zinc-blende SiGe [F-43m], interstitial B, an ordered alloy, charge 0, spin 1/2, about Cs symmetry, nucleus: Si with 4 Ge at 2.37 to 2.40 Å, 5.5 Å from the atom with the most spin, mean of 2 alike / HSE (remark: this charge is never the stable one) / spin density integrated over the atom's Voronoi cell: 0.014 electrons / s-projected spin magnetization within the atom's PAW sphere: 0.002 electrons / l = 1 component of the spin population in the atom's PAW sphere: 0.004 electrons
pristine Cu(111) surface, reaction B2H6 → H* + B2H5* (dissociative adsorption), 0.88 nm² simulation cell / r²SCAN+rVV10 / transition-state Bader charge of the reacting Cu atom: 0.05 e / transition-state Bader charge of the reacting B atom: 1.22 e / transition-state Bader charge of the reacting H atom: -0.25 e
amorphous Ga-Zn oxide (Ga:Zn = 2:1), O atom (bonded to 2 Ga and 1 Zn; to 3 Ga and 1 Zn without the defect; 2.71 Å from the defect) at interstitial H (charge -1; as H on metal; nearest metals Ga at 1.6 Å, Ga at 2.1 Å, Ga at 2.9 Å, Zn at 3.1 Å and Zn at 3.2 Å) / r²SCAN (remark: such values missed their lab check; a learned potential made the glass; usually not the lowest form at this charge; includes a lasting rearrangement of the glass) / oxygen-17 quadrupolar coupling C_Q: 2.79 MHz / electric field gradient asymmetry parameter: 0.82
pristine W(110), reaction Ru(tmm)(CO)3 → C7H5O3Ru* + H* (by C-H scission; Ru(tmm)(CO)3 = tricarbonyl(trimethylenemethane)ruthenium) at a full inhibitor layer of butanal (bound by butanal → C4H7O* + ½ H2; 4.0 per nm²), less one molecule per cell,, at a gas pressure of 10 Pa, in a 1.48 nm² simulation cell / transition-state theory on optB88-vdW//r²SCAN+rVV10 (remark: not checked against measurements; from a constrained structure, not a true saddle; no path to this product was searched; the inhibitors move aside, over an unknown barrier; the top may be a constrained point on the way into the layer; with estimated vibrations) / base-10 logarithm of the per-site net rate in s⁻¹ at 150 °C, assuming no competing reactions: -6.2 / base-10 logarithm of the per-site net rate in s⁻¹ at 250 °C, assuming no competing reactions: -5.8 / base-10 logarithm of the per-site net rate in s⁻¹ at 350 °C, assuming no competing reactions: -5.4
splitting of surface-bound Mo(NH$_{2}$)Cl$_{2}$ into surface-bound Mo(NH)Cl$_{2}$ and one hydrogen adatom on the (001) face of beta-Mo$_{2}$N terminated by molybdenum and nitrogen / rev-vdW-DF2 (remark: this method puts whole depositions too far uphill) / reaction energy E$_{rxn}$, non-interacting separate adsorbates: 0.04 eV
antipolar orthorhombic (Pbca) ZrO$_{2}$ doped with 6.25 cat.% Ti, epitaxially strained to the (001) plane of the polar phase at 0% biaxial strain, in its own lowest-energy orientation, single Zr$_{30}$Ti$_{2}$O$_{64}$ SQS / r²SCAN+rVV10 / V/N$_{cation}$: 33.24 Å3 / average in-plane stress (positive = tensile, negative = compressive): -0.2 GPa
gas-phase reaction VCl3(SMe) → VCl3 + SMe / PBE0-D3(BJ) / length of the V-S bond to the dissociating ligand before dissociation: 2.160 Å / total Mayer-Wiberg bond order to the leaving ligand: 1.29 / relaxed bond force constant k$_{relaxed}$ for the bond that dissociates: 245 N/m / QTAIM charge of the leaving ligand in the reactant: -0.22 e / electronic dissociation energy with fragments kept at their geometries in the reactant: 247 kJ/mol
tetragonal SnO$_{2}$ (P42/mnm) with 6.25% of the Sn atoms replaced by As (1.7×10²¹ cm⁻³), neutral dopants arranged periodically, fixed undoped r2SCAN cell, without spin-orbit interaction / r²SCAN (remark: the same calculation in HSE06 missed its lab check) / calculated energy gap change of the dopant-free host with an equal number of excess electrons in a homogeneous neutralizing background: -0.012 eV / blue shift of the absorption edge of the undoped host at the same electron concentration in jellium: 1.813 eV / optical effective mass of the undoped host with the same number of electrons added in a jellium background: 0.453 m₀ / Drude plasma frequency of the pristine host with the same electron concentration and a uniform compensating background: 2.29 eV
tetragonal (P42/nmc) HfO$_{2}$:Ni with Ni at a cation-site fraction of 3.12% and compensating V_O at an O-site fraction of 1.56%, zero pressure, one Hf$_{31}$NiO$_{63}$ SQS / r²SCAN+rVV10 (remark: this method missed its lab check; the tetragonal cell is distorted, and is tetragonal only on average; the cell is held, and may deform if free; functionals disagree widely; the atoms moved further after the cell was relaxed, which leaves some stress) / mean static relative permittivity at constant strain: 60.9 / smallest eigenvalue of the static ε$_{r}$ tensor at zero strain change: 18.9 / intermediate principal low-frequency dielectric constant at constant strain, ionic plus electronic: 40.6 / largest principal static ε$_{r}$ at constant strain: 123.1
wurtzite AlN [P6$_{3}$mc], pair made of oxygen substituting for nitrogen and the nitrogen vacancy, charge +1, spin 1/2, about Cs symmetry, nucleus: N with 4 Al at 1.88 to 1.89 Å, 4.75 Å from the atom with the most spin, mean of 2 alike / PBEsol on HSE06 geometries / isotropic hyperfine parameter A$_{iso}$ of ¹⁴N: 10.9 MHz / nitrogen-14 anisotropic hyperfine parameter (A∥ − a)/2: 1.41 MHz / ¹⁴N quadrupole coupling constant e²qQ/h: 0.22 MHz / spin density integrated over the atom's Voronoi cell: 0.032 electrons
SiO$_{2}$/strained-Si$_{0.5}$Ge$_{0.5}$(001) (in-plane lattice constant of Si), mean line of the regular Si atoms inside the amorphous SiO2 in a stack / r²SCAN ΔSCF on HSE06 geometries (remark: one small model of the interface; the alloy is an ordered stand-in; includes this model's interface dipole) / Si 2p core-level binding energy with respect to the valence band maximum of Si$_{0.5}$Ge$_{0.5}$, calibrated against one experimental line: 104.08 eV
Ti(HCl)(NH)Cl$_{2}$ adsorbed on the N/Ti-terminated TiN(100) surface / RPBE//rev-vdW-DF2 (remark: the same calculation in rev-vdW-DF2 missed its lab check; some starts fell apart, so it may be short-lived) / ΔE$_{f}$ [Ti(s), HCl(g), NH$_{3}$(g), H$_{2}$(g) reference]: -3.72 eV
ligand exchange reaction [Pd(H$_{2}$O)$_{4}$]²⁺ + C$_{6}$H$_{5}$N$_{3}$ → [Pd(C$_{6}$H$_{5}$N$_{3}$)(H$_{2}$O)$_{3}$]²⁺ + H$_{2}$O in water, ligand, in any protonation state: benzotriazole / DLPNO-CCSD(T)/CBS//B3LYP-D4 plus ωB97M-V/SMD solvation with no outer waters (remark: the same calculation in ωB97M-V/SMD missed its lab check; the method's mean absolute error on like measurements is 9.5 log units) / binding constant expressed as log10 K at 25 °C: 9.5
amorphous InGaZnO$_{4}$ generated with a cooling rate of 270 K/ps, O atom (bonded to 3 In and 1 Ga; 3.59 Å from the defect) at an O vacancy (charge 0; the missing O was bonded to 2 In and 1 Ga; nearest metals Ga at 1.7 Å, In at 2.0 Å, In at 2.5 Å, Zn at 2.9 Å and In at 3.0 Å) / LAK on r²SCAN geometries (remark: such values missed their lab check; a learned potential made the glass) / oxygen-17 quadrupolar coupling C_Q: 1.26 MHz
surface-bound CH$_{3}$C(CH$_{2}$)CH$_{3}$ on aluminum-terminated RuAl(100) / detailed balance with unit sticking on optB88-vdW//rev-vdW-DF2 (remark: the same calculation in rev-vdW-DF2 missed its lab check on binding energies) / log₁₀ of the desorption rate coefficient in s⁻¹ at 200 °C: 7.6 / log₁₀ of the desorption rate coefficient in s⁻¹ at 300 °C: 9.3 / log₁₀ of the desorption rate coefficient in s⁻¹ at 400 °C: 10.5
organosilica glass (SiCOH) with Si:CH3 = 3:1 (model composition Si$_{30}$C$_{10}$O$_{55}$H$_{30}$), one H2 molecule / r²SCAN+rVV10 (remark: not checked against measurements; the glass is a bond-switching model; in some cells the gas only turns or shifts at the saddle, or the top is approximate, as no saddle converged) / energy barrier for permeation from the gas phase to the highest saddle point on the most favourable path through the glass, median across 5 simulation cells: 0.15 eV / E$_{perm}$ incl. ZPE (top of easiest path through the glass vs. free gas, median of 5 cells): 0.24 eV / overall diffusion barrier along the optimal minimum-energy path (MEP) through the glass, referenced to the lowest-energy site (5-cell median): 0.26 eV / diffusion activation barrier E$_{D}$ with zero-point vibrational energy (deepest well to the highest point on the easiest path through the amorphous matrix, median for 5 cells): 0.30 eV
a-HfO$_{2}$ with 6.7 F/nm², reaction Hf* + 4 F* + 4 HNMe2(g) → Hf vacancy + Hf(NMe2)4(g) + 4 HF(g) at a top Hf atom (originally bonded to 5 F and 1 O), in-plane supercell area: 1.19 nm2 / r²SCAN+rVV10 (remark: this method missed its lab check on which materials etch; one patch of a glass that a learned potential made; the surface is metastable, as it has a lower form) / ΔE$_{rxn}$ per atom removed (overall reaction): 9.09 eV
gaseous TaMeCl4, name: tetrachloro(methyl)tantalum / ωB97M-V//ωB97X-D3(BJ) (remark: not checked against measurements) / vertical ionization potential: 10.95 eV / adiabatic ionization energy: 9.13 eV / EA (vertical): 2.03 eV / EA_adiab: 2.33 eV / anion vertical detachment energy: 2.61 eV
the gas-phase dissociation SeHPh⁺ → SeH⁺ + Ph / ωB97M-V//ωB97X-D3(BJ) (remark: not checked against measurements) / fragmentation energy at 0 K: 4.81 eV
gas-phase dissociative electron attachment e⁻ + SiI(NMe2)2 → SiI(NMe2)⁻ + NMe2 / B2GP-PLYP-D3(BJ)//ωB97X-D3(BJ) (remark: not checked against measurements) / reaction threshold energy from thermochemistry at 0 K: 1.42 eV
reaction Ir(CH3NC(CH2)NCH3)(CO)2* → Ir(CO)2* + CH3NC(CH2)NCH3* on Si-terminated IrSi(011) (axes b < a < c) / r²SCAN+rVV10//rev-vdW-DF2 (remark: the same calculation in rev-vdW-DF2 missed its lab check) / E$_{a}$ from the adsorbed reactant: 0.59 eV
orthorhombic RhGa$_{3}$ [Cmcm], crystal structure from r2SCAN, cell edges a, c, b in order of increasing length / LAK / ballistic-limit conductance per cross-sectional area, current crossing the (111) plane: 0.412 ×10¹⁵ S/m²
polar orthorhombic (Pca21) ZrO2 with Y on 12.5% of the cation sites and compensating vacancies on 3.12% of the O sites, with the dopants clustered on neighbouring sites, stress-free, Zr28Y4O62 cell, lowest unconstrained path found for polarization reversal in 32 formula units / HSE06 on r²SCAN+rVV10 geometries (remark: the polar phase is strongly distorted) / calculated energy band gap (at the transition state): 5.01 eV
Co(CO)_ads → Co_ads + CO_ads on Co/Si-terminated CoSi(100) / harmonic transition-state theory on RPBE//rev-vdW-DF2 (remark: no saddle, as the path falls straight to the products) / decadic logarithm of the forward rate coefficient in s⁻¹ at 200 °C: 7.2 / decadic logarithm of the forward rate coefficient in s⁻¹ at 300 °C: 8.1 / decadic logarithm of the forward rate coefficient in s⁻¹ at 400 °C: 8.7 / log10 k$_{b}$ (s⁻¹ per site, unit coverages) at 300 °C: 8.0
Si(111), with one H on each top Si atom, etch step H2O2(g) → OH (on its neighbour Si) + OH (on the site's own Si), with the surface's Si-Si (the named bond) parted, which frees SiF3(OH) (the first reaction of H2O2 near the Si-Si back bond of (*Si)SiF3; once the site has reacted with 2 HF), 1.15 nm² cell / rev-vdW-DF2//r²SCAN+rVV10 (remark: r2SCAN+rVV10 missed its lab check on barriers; another bond may react more easily) / reaction barrier with respect to the adsorbed reactant: 0.62 eV / transition-state energy vs. reactants at infinite separation: 0.37 eV / reverse activation barrier, E$_{a}$,rev: 5.69 eV / largest cumulative energy rise between any state and a later one on the reaction pathway: 0.62 eV
beta-Ca, relaxed using the r2SCAN functional / HSE06 + Boltzmann transport with a constant mean free path (remark: the same calculation in r2SCAN missed its lab check; the lattice has imaginary phonons at 295 K in one or more functionals) / low-field ordinary Hall constant at 295 K (positive if hole-like): -1.36 ×10⁻¹⁰ m³/C
pristine Mo(110), MoO2Cl2 adsorbed on a full inhibitor layer of HCOOH (bound by HCOOH → CHO2* + ½ H2; 7.2 per nm²), at a gas pressure of 10 Pa, in a 1.54 nm² simulation cell / transition-state theory on r²SCAN+rVV10 (remark: not checked against measurements; the adsorbed precursor is ionized, so this holds only at about one per cell; with estimated vibrations) / log10 of the fractional coverage of physisorbed or chemisorbed intact molecules in equilibrium with the gas at 400 °C, not counting reactions: -7.7
SiF$_{2}$CH$_{3}$_ads → CH$_{3}$_ads + SiF$_{2}$_ads step on the Ru/Si-terminated surface of CsCl-type RuSi(110) / r²SCAN+rVV10//rev-vdW-DF2 (remark: the same calculation in rev-vdW-DF2 missed its lab check) / E$_{a}$ from the adsorbed reactant: 1.08 eV
gaseous Ir(acac)(CO)⁺, doublet, cation of: (acetylacetonato)(carbonyl)iridium / ωB97X-D3(BJ) / zero-point energy correction: 3.346 eV
the reaction Al(Me-amd)(CH3)2* → Al(CH3)2* + Me-amd* on Al/Ni-terminated NiAl(110), Me-amd: N,N'-dimethylacetamidinate / optB88-vdW//rev-vdW-DF2 (remark: the same calculation in rev-vdW-DF2 missed its lab check) / E$_{a}$ from the adsorbed reactant: 0.37 eV / transition-state energy referenced to the vapour-phase reactant: -1.11 eV
saddle point for N migration into the Ru(0001) surface, end states: most stable surface site and most stable subsurface site down to 2.15 Å, moving atom: the most weakly adsorbed of 3 N per cell (5.2 nm⁻²), others remain adsorbed / rev-vdW-DF2 / height of N relative to the top atomic plane of the clean surface: -0.77 Å / d$_{min}$(N–Ru): 1.83 Å / d(N–N) to the nearest other atom of the adlayer: 2.75 Å / Bader net atomic charge Q(N): -0.89 e
gas-phase dissociative ionization e⁻ + ZnMe(NMe2) → Zn(NMe2)⁺ + CH3 + 2 e⁻ / PBE0-D3(BJ)//ωB97X-D3(BJ) (remark: not checked against measurements) / reaction threshold energy from thermochemistry at 0 K: 10.28 eV